First-principles data

Task: estimate the r²SCAN result for TiWAl₁₀ [No. 149] ((0001) biaxial strain, ε = +1%) (remark: doubtful).
Answer: magnetic moment per atom 0.1 Bohr magnetons per atom

Task: estimate the WC result for Co₂Ag₃Al₃ [No. 123].
Answer: magnetic moment per atom 0.1 Bohr magnetons per atom

Task: estimate the r²SCAN result for K2ReF6 [P-3m1].
Answer: magnetic moment per atom 0.3 Bohr magnetons per atom

Task: estimate the r2SCAN+rVV10 result for C5H10N2NiO8 [P-1].
Answer: magnetic moment per atom 0.1 Bohr magnetons per atom

Q: What does r²SCAN give for MnCo₃Ga₂ [No. 164] (uniaxial ε_[11̄00] = +2.4%, ε_⊥ = 0)?
A: The magnetic moment per atom is 0.8 Bohr magnetons per atom.

Q: What does HSE06 give for CoPtAgAl₃ [No. 139]?
A: The magnetic moment per atom is 0.2 Bohr magnetons per atom.

Task: estimate the HSE06 result for GdCoGe₃ [No. 107] (in the LaCoGe₃ lattice).
Answer: magnetic moment per atom 1.4 Bohr magnetons per atom

Q: What does optB88-vdW+SOC give for LaCoZn₃ [No. 221] (external pressure of 5 GPa)?
A: The magnetic moment per atom is 0.0 Bohr magnetons per atom.

Task: estimate the MS-B86bl result for Y3Ni2MnAl3 [P-62m] (-2.25% biaxial strain in the (0001) plane, other dimensions held).
Answer: magnetic moment per atom 0.4 Bohr magnetons per atom

Q: What does HSE06 give for CrCd₃ [No. 221] (remark: not the ground state)?
A: The magnetic moment per atom is 1.1 Bohr magnetons per atom.

Task: estimate the WC result for Zr₂TiCu₃ [No. 123].
Answer: magnetic moment per atom 0.1 Bohr magnetons per atom

Q: What does r²SCAN give for CrAu₃ [No. 221] (+2% biaxial (001) strain at constant perpendicular cell length)?
A: The magnetic moment per atom is 1.2 Bohr magnetons per atom.

Q: What does HISS give for Ta₃Nb₂Fe [No. 65] (ferromagnetically ordered)?
A: The magnetic moment per atom is 0.2 Bohr magnetons per atom.

Task: estimate the LDA result for Co [Fm-3m].
Answer: magnetic moment per atom 1.5 Bohr magnetons per atom
In the lab, it shows a saturation moment per atom of 1.7 μB (fcc, bulk phase value).

Task: estimate the LDA result for LiMnAs [No. 129].
Answer: magnetic moment per atom 0.0 Bohr magnetons per atom

Q: What does PBEsol+SOC give for CrSi₂ [No. 123] (remark: not the ground state)?
A: The magnetic moment per atom is 0.5 Bohr magnetons per atom.